DFT results

compound  symmetry  case  theory  remark  result
YInBi2  P4/mmm  (110) surface, 8.8 Å film  r2SCAN  doubtful  density of states within about 0.2 eV of the Fermi level 0.458 states/eV per atom
(110)-oriented tetragonal Sc$_{4}$RhGa$_{3}$ surface  No. 123  slab thickness = 4.7 Å  r²SCAN+SOC  -  density of states within about 0.2 eV of the Fermi level 0.990 states/eV per atom
(11$\bar{2}$0)-oriented rhombohedral Ba$_{2}$Pt surface  No. 166  slab thickness = 9.0 Å  HSE06  -  density of states within about 0.2 eV of the Fermi level 0.458 states/eV per atom
(10$\bar{1}$1)-oriented rhombohedral Fe$_{2}$CoNi$_{2}$ surface  No. 166  slab thickness = 6.4 Å  r2SCAN  -  density of states within about 0.2 eV of the Fermi level 0.823 states/eV per atom; spin polarisation near the Fermi level -65.53 %; largest spin moment on one atom 3.132 μB
(110)-oriented orthorhombic Hf$_{3}$SiN surface  No. 63  slab thickness = 12.9 Å  HSE06  -  density of states within about 0.2 eV of the Fermi level 0.406 states/eV per atom
(110)-oriented monoclinic Ti$_{3}$GaC surface  No. 12  slab thickness = 8.9 Å  PBEsol  -  density of states within about 0.2 eV of the Fermi level 0.794 states/eV per atom
orthorhombic Ca$_{3}$Zn$_{4}$  No. 71  -  r²SCAN+rVV10  -  density of states within about 0.2 eV of the Fermi level 0.700 states/eV per atom
(001)-oriented tetragonal HfTa$_{4}$C$_{5}$ surface  No. 87  slab thickness = 8.9 Å  HSE06  doubtful  density of states within about 0.2 eV of the Fermi level 0.247 states/eV per atom
RuNi4Al5  P4/m  (101) surface, 10.7 Å film  LDA  -  density of states within about 0.2 eV of the Fermi level 0.517 states/eV per atom
MnGaSn  -  (001) thin film, slab thickness of about 12 Å  HISS  -  density of states within about 0.2 eV of the Fermi level 0.308 states/eV per atom; spin polarisation near the Fermi level -31.07 %; largest spin moment on one atom 3.922 μB
(101)-oriented tetragonal Ta$_{4}$NbMo$_{5}$ surface  No. 123  slab thickness = 9.4 Å  HSEsol  -  density of states within about 0.2 eV of the Fermi level 0.671 states/eV per atom
HfPtNiIn  -  (110) thin film, slab thickness of about 9 Å  optB88-vdW  -  density of states within about 0.2 eV of the Fermi level 0.661 states/eV per atom